Calculated properties

Calculations on tetragonal Hf5Te4 (space group No. 87) with r2SCAN yield a density of 10.69 g/cm³, an energy above competing phases of 27 meV/atom, a cohesive energy of 5.26 eV/atom and a states at Fermi level of 0.58 per eV per atom.